DFT results

ordered Mg0.5Cd0.5In2O4 (space group R3m), neutral V_O center (next to 3 In and 1 Mg), 28-atom cell, chemical potentials of the pure elements by r2SCAN+D3(BJ)-ATM => E_f 4.86 eV
Ba2PoMnO6 (space group Fm-3m), (110) surface plane, 5.8 Å thick by PBEsol (remark: not the ground state) => ionization potential 4.09 eV
Ca4Ir4Ru3Au (space group P2/m) by PBEsol => density of electronic states g(E) within roughly 0.4 eV on either side of the Fermi level 1.032 states/eV per atom, shear modulus (VRH average) 51.18 GPa, modulus of elasticity (Hill average) 138.8 GPa, maximum zone-centre vibrational frequency of the computational cell 251.9 cm-1, isotropic Poisson ratio (VRH) 0.356, polycrystalline longitudinal elastic wave velocity vl 4.527 km/s
LaRhCuZn (space group R3m) by PBEsol => second-order elastic constant C13 59.20 GPa, second-order elastic constant C33 124.9 GPa, second-order elastic constant C44 22.39 GPa, isotropic Poisson ratio (VRH) 0.344, polycrystalline longitudinal elastic wave velocity vl 3.906 km/s, aggregate shear-wave velocity VS 1.907 km/s